At the r2SCAN+rVV10 level, barium thiosilicate (Pnma) shows a distance to the next valence band of 0.00 eV.
According to r2SCAN+rVV10, potassium pentaselenide (P2<sub>1</sub>2<sub>1</sub>2<sub>1</sub>) has a distance to the next valence band of 0.00 eV.
At the r2SCAN+rVV10 level, AuRbBr<sub>2</sub>Cl<sub>2</sub> (C2/c) shows a distance to the next valence band of 0.00 eV.
According to r2SCAN+rVV10, Nd<sub>2</sub>BaS<sub>4</sub> (Pnma) has a distance to the next valence band of 0.00 eV.
According to r2SCAN meta-GGA, CaB<sub>2</sub>S<sub>4</sub> (Cccm) has a distance to the next valence band of 0.00 eV.
At the r2SCAN+rVV10 level, La<sub>3</sub>N<sub>2</sub>Cl<sub>3</sub> (Cmcm) shows a distance to the next valence band of 0.00 eV.
According to r2SCAN meta-GGA, InRuCsH<sub>6</sub> (P312) has a distance to the next valence band of 0.13 eV.
At the r2SCAN+rVV10 level, BPS4 (I222) shows a distance to the next valence band of 0.78 eV.
At the r2SCAN+rVV10 level, CaLiNa<sub>2</sub>Cl<sub>5</sub> (Cmc2<sub>1</sub>) shows a distance to the next valence band of 0.00 eV.
According to r2SCAN meta-GGA, Hf<sub>2</sub>ON<sub>2</sub> (I4/mmm) has a distance to the next valence band of 1.37 eV.
At the r2SCAN+rVV10 level, Rh<sub>2</sub>Rb<sub>3</sub>Br<sub>9</sub> (P6<sub>3</sub>/mmc) shows a distance to the next valence band of 0.00 eV.
According to r2SCAN+rVV10, C<sub>9</sub>H<sub>12</sub>N<sub>2</sub>O<sub>5</sub> (P2<sub>1</sub>) has a distance to the next valence band of 0.00 eV.
According to r2SCAN meta-GGA, Na₄ScIn₃S₈ (R3̄m) has a distance to the next valence band of 0.02 eV.
At the r2SCAN meta-GGA level, calcium orthovanadate (C2/m) shows a distance to the next valence band of 0.06 eV.
According to r2SCAN+rVV10, C<sub>6</sub>H<sub>5</sub>IO (P2<sub>1</sub>/c) has a distance to the next valence band of 0.00 eV.
At the r2SCAN meta-GGA level, RbS<sub>2</sub>AtO<sub>8</sub> (C2/m) shows a distance to the next valence band of 0.43 eV.